First-principles data

At the PBEsol level, a NaCl-type MgO–ZnO superlattice with (110) orientation (3 and 1 cation planes in turn, stress-free, space group Pmmm, pseudocubic axes a ≤ b, single domain at 0 K and fixed strain) (remark: not checked against measurements; r2SCAN+rVV10 misses the rise in permittivity seen in real (Be,Mg)O films) shows a permittivity between fields of ±1 MV/cm (normal to the layers) of 12.3, a polarization induced by 1 MV/cm (normal to the layers) of 1.00 μC/cm² and an energy density stored at 1 MV/cm (normal to the layers) of 0.50 J/cm³.
At the PBEsol level, MgO:Be (rock salt, 8 Be_Mg in 16 f.u.) (one stress-free quasi-random supercell, space group: P1, pseudocubic axes: a ≤ b ≤ c, single domain, temperature: 0 K, strain: fixed) (remark: not checked against measurements; the rock-salt cell is probably only metastable; the rock-salt cell is far from its ideal form; r2SCAN+rVV10 misses the rise in permittivity seen in real (Be,Mg)O films) shows a permittivity between fields of ±1 MV/cm (along a) of 9.75, a polarization induced by 1 MV/cm (along a, in the stiffer sense) of 0.77 μC/cm², an energy density stored at 1 MV/cm (along a, in the stiffer sense) of 0.39 J/cm³, a polarization induced by 1 MV/cm (along a, in the softer sense) of 0.78 μC/cm² and an energy density stored at 1 MV/cm (along a, in the softer sense) of 0.39 J/cm³.
According to PBEsol, Ca-substituted BaZrO3 perovskite (1 Ca replacing Zr, 1 O vacancy, 8-f.u. cell) (lowest-energy configuration found, zero stress, space group Pm, pseudocubic axes a ≤ b ≤ c, single-domain response at 0 K and constant strain) (remark: not checked against measurements; the cell is polar, so this may be a frozen ferroelectric's response) has a permittivity between fields of ±1 MV/cm (along a) of 50.0, a polarization induced by 1 MV/cm (along a, in the stiffer sense) of 4.27 μC/cm², an energy density stored at 1 MV/cm (along a, in the stiffer sense) of 2.13 J/cm³, a polarization induced by 1 MV/cm (along a, in the softer sense) of 4.40 μC/cm² and an energy density stored at 1 MV/cm (along a, in the softer sense) of 2.21 J/cm³.
According to PBEsol, (Nd, Al) co-substituted perovskite CaTiO3 (3 Nd on Ca sites and 3 Al on Ti sites per 8 formula units) (one stress-free quasi-random supercell, space group: P1, pseudocubic axes: a ≤ b ≤ c, single domain, temperature: 0 K, strain: fixed) (remark: the same calculation in r2SCAN+rVV10 missed its lab check; the perovskite cell's tilts and polarity may come from its cation order; the cell is polar, so this may be a frozen ferroelectric's response; r2SCAN+rVV10 overestimates undoped CaTiO3's permittivity) has a permittivity between fields of ±1 MV/cm (along a) of 65.5, a polarization induced by 1 MV/cm (along a, in the stiffer sense) of 5.66 μC/cm², an energy density stored at 1 MV/cm (along a, in the stiffer sense) of 2.72 J/cm³, a polarization induced by 1 MV/cm (along a, in the softer sense) of 5.75 μC/cm² and an energy density stored at 1 MV/cm (along a, in the softer sense) of 2.73 J/cm³.
At the LDA level, rutile TiO2 with 1 In for Ti and 1 Cl for O in 16 formula units (lowest arrangement found, stress-free, space group Cm, the ideal rutile cell's axes a ≤ b, single domain at 0 K and fixed strain) (remark: the same calculation in r2SCAN+rVV10 missed its lab check; the rutile cell can't hold a distortion that may lower it; the cell is polar, so this may be a frozen ferroelectric's response; undoped rutile TiO2 comes out much too soft) shows a permittivity between fields of ±1 MV/cm (along c) of 244, a polarization induced by 1 MV/cm (along c) of 21.49 μC/cm² and an energy density stored at 1 MV/cm (along c) of 8.92 J/cm³.
According to r²SCAN+rVV10 with PBEsol's Born charges and ε∞, anatase TiO2 with 1 Sc for Ti and 1 Cl for O in 16 formula units (lowest arrangement found, stress-free, space group Pm, the ideal anatase cell's axes a ≤ b, single domain at 0 K and fixed strain) (remark: this method missed its lab check; the cell is polar, so this may be a frozen ferroelectric's response) has a permittivity between fields of ±1 MV/cm (along b) of 67.6, a polarization induced by 1 MV/cm (along b) of 5.89 μC/cm² and an energy density stored at 1 MV/cm (along b) of 2.90 J/cm³.
At the PBEsol level, a (111) superlattice composed of the perovskites BaTiO3 and BaZrO3 (1 and 1 cation planes in turn, stress-free, space group Fm-3m, pseudocubic axes a ≤ b ≤ c, single domain at 0 K and fixed strain) (remark: the same calculation in r2SCAN+rVV10 missed its lab check) shows a permittivity between fields of ±1 MV/cm (normal to the layers) of 112, a polarization induced by 1 MV/cm (normal to the layers) of 9.86 μC/cm² and an energy density stored at 1 MV/cm (normal to the layers) of 4.70 J/cm³.
At the LDA level, In/Mo co-substituted rutile TiO2 (2 In and 1 Mo per 16 f.u., each replacing one Ti) (configuration: lowest energy found, geometry: stress-free, space group: P1, axes: ideal rutile with a ≤ b, single domain, 0 K, fixed strain) (remark: the same calculation in r2SCAN+rVV10 missed its lab check; the rutile cell can't hold a distortion that may lower it; undoped rutile TiO2 comes out much too soft) shows a permittivity between fields of ±1 MV/cm (along c) of 189, a polarization induced by 1 MV/cm (along c, in the stiffer sense) of 15.90 μC/cm², an energy density stored at 1 MV/cm (along c, in the stiffer sense) of 7.79 J/cm³, a polarization induced by 1 MV/cm (along c, in the softer sense) of 17.37 μC/cm² and an energy density stored at 1 MV/cm (along c, in the softer sense) of 8.66 J/cm³.
At the r²SCAN+rVV10 with PBEsol's Born charges and ε∞ level, perovskite BaTiO3 with 1 Ce for Ti in 8 formula units (stress-free, space group R3m, pseudocubic axes a ≤ b ≤ c, single domain at 0 K and fixed strain) (remark: this method missed its lab check; the cell is polar, so this may be a frozen ferroelectric's response) shows a permittivity between fields of ±1 MV/cm (along c) of 31.3, a polarization induced by 1 MV/cm (along c, in the stiffer sense) of 2.53 μC/cm², an energy density stored at 1 MV/cm (along c, in the stiffer sense) of 1.24 J/cm³, a polarization induced by 1 MV/cm (along c, in the softer sense) of 2.83 μC/cm² and an energy density stored at 1 MV/cm (along c, in the softer sense) of 1.45 J/cm³.
According to LDA, perovskite CaTiO3 with 1 Mg and 1 W both substituting for Ti per 8 formula units (stress-free P1 cell, most stable ordering found, pseudocubic frame with a ≤ b ≤ c, single-domain state at 0 K, strain held fixed) (remark: the same calculation in r2SCAN+rVV10 missed its lab check; the cell is polar, so this may be a frozen ferroelectric's response; r2SCAN+rVV10 overestimates undoped CaTiO3's permittivity) has a permittivity between fields of ±1 MV/cm (along b) of 112, a polarization induced by 1 MV/cm (along b, in the stiffer sense) of 9.79 μC/cm², an energy density stored at 1 MV/cm (along b, in the stiffer sense) of 4.32 J/cm³, a polarization induced by 1 MV/cm (along b, in the softer sense) of 9.79 μC/cm² and an energy density stored at 1 MV/cm (along b, in the softer sense) of 4.35 J/cm³.
At the PBEsol level, a rutile-type TiO2–GeO2 superlattice with (101) interfaces (2/2 periodicity in cation planes, lattice fixed at its zero-stress parameters, space group P21/c, directions as in ideal rutile, single domain at T = 0 K) (remark: the same calculation in r2SCAN+rVV10 missed its lab check; undoped rutile TiO2 comes out much too soft) shows a permittivity between fields of ±1 MV/cm (normal to the layers) of 25.2, a polarization induced by 1 MV/cm (normal to the layers) of 2.14 μC/cm² and an energy density stored at 1 MV/cm (normal to the layers) of 1.07 J/cm³.
At the LDA level, a NaCl-type MgO–ZnO superlattice with (110) orientation (2 and 1 cation planes in turn, stress-free, space group Immm, pseudocubic axes a ≤ b, single domain at 0 K and fixed strain) (remark: not checked against measurements; r2SCAN+rVV10 misses the rise in permittivity seen in real (Be,Mg)O films) shows a permittivity between fields of ±1 MV/cm (normal to the layers) of 12.2, a polarization induced by 1 MV/cm (normal to the layers) of 0.99 μC/cm² and an energy density stored at 1 MV/cm (normal to the layers) of 0.50 J/cm³.